With r²SCAN, we obtain for rhombohedral FeCo₅Ga₄ (R3̄m) a calculated band gap of 0.00 eV.

With HSE06, we obtain for Ba2TiS4 (Pnma) a calculated band gap of 2.98 eV.